First-principles data

HfTi$_2$VSe$_8$ [P2/m, no. 10]
functional: r²SCAN+D3(BJ)
V/N: 22.3 Å3/atom

tetragonal antiperovskite Li$_2$HOCl
functional: SevenNet-l3i5+D3(BJ) (machine-learned potential)
V/N: 10.9 Å3/atom

Pt$_3$PdCo$_2$Si$_6$ [Pmm2, no. 25]
functional: PET-OMat-S (machine-learned potential)
V/N: 13.6 Å3/atom

RbCdInCl6 [P312]
functional: DFT-r2SCAN
V/N: 31.7 Å3/atom

Pt$_2$AgGa$_2$ [P4/mbm, no. 127]
functional: DFT-PBEsol
V/N: 15.5 Å3/atom

InBiS2 [R-3m]
functional: DFT-PBEsol
V/N: 25.1 Å3/atom

Mn$_2$IrCo$_2$NiGa$_2$ [P$\bar{4}$m2, no. 115]
functional: DFT-PBEsol
V/N: 12.0 Å3/atom

YPd$_2$Si$_2$ [I4/mmm, no. 139]
functional: DFT-PBEsol
V/N: 16.6 Å3/atom

Rb$_2$TlAs [Amm2, no. 38]
functional: MACE-MPA-0+D3(BJ) (machine-learned potential)
V/N: 38.1 Å3/atom

La2NiAl4Ge2 [I4/mmm]
functional: DFT-r2SCAN
V/N: 20.2 Å3/atom

Pt3Cu2 [P-3m1]
functional: MEAM (force field)
V/N: 14.1 Å3/atom

Mg$_2$ZnN$_2$ [I4/mmm, no. 139]
functional: DFT-r2SCAN
V/N: 11.9 Å3/atom

Ca$_3$Ag$_7$Zn$_2$ [R$\bar{3}$m, no. 166]
functional: r²SCAN+D3(BJ)
V/N: 20.1 Å3/atom

MgHgGePbP$_4$ [I$\bar{4}$, no. 82]
functional: rVV10
V/N: 25.4 Å3/atom

LiAgGa2S4 [I-4]
functional: DFT-r2SCAN
V/N: 20.8 Å3/atom

TiCu$_2$ [P6$_3$/mmc, no. 194]
functional: DFT-PBEsol
V/N: 13.1 Å3/atom

Fe$_5$Ir$_7$ [Cmmm, no. 65]
functional: HSEsol
remark: not the ground state
V/N: 13.4 Å3/atom

HfTeH$_2$ [R3m, no. 160]
functional: DFT-HSE06
V/N: 13.7 Å3/atom

Sc$_3$CuCd$_3$Si$_2$ [P$\bar{6}$2m, no. 189]
functional: DFT-r2SCAN
V/N: 18.6 Å3/atom

Ni$_5$GaAs [P4/mmm, no. 123]
functional: MACE-MPA-0 (machine-learned potential)
V/N: 12.3 Å3/atom

Ti$_3$Nb$_3$GeSi$_2$ [P$\bar{6}$2m, no. 189]
functional: PET-MAD-S 1.6 (machine-learned potential)
V/N: 16.1 Å3/atom

BaGa2Te4 [Cccm]
functional: DFT-PBEsol
V/N: 34.0 Å3/atom

CaRuB [P4/nmm, no. 129]
functional: r²SCAN+SOC
V/N: 21.3 Å3/atom

CaYSe$_2$F [P4/nmm, no. 129]
functional: PET-MAD-S 1.6 (machine-learned potential)
V/N: 22.8 Å3/atom

Ba$_2$CoVO$_6$ [Fm$\bar{3}$m, no. 225]
functional: DFT-PBEsol
remark: doubtful: the run may have ended in a false, metastable or unconverged electronic or spin state
V/N: 11.9 Å3/atom

MnIr$_2$Al$_3$ [P4/mmm, no. 123]
functional: DFT-PBEsol
V/N: 13.0 Å3/atom

FePd3Ni4 [I4/mmm]
functional: DFT-r2SCAN
V/N: 12.5 Å3/atom

Ni$_3$AuSn$_6$ [C2/m, no. 12]
functional: DFT-PBEsol
V/N: 19.6 Å3/atom

chalcopyrite CdGeAs2 [I-42d]
functional: DFT-HSE06
V/N: 25.3 Å3/atom

Ir4Bi4TeS3 [R3]
functional: DFT-r2SCAN
V/N: 20.8 Å3/atom

Ta7Rh6 [R-3m]
functional: DFT-PBEsol
V/N: 15.8 Å3/atom

Mg2Ge2Se3Te3 [Cm]
functional: MACE-MPA-0 (machine-learned potential)
V/N: 27.8 Å3/atom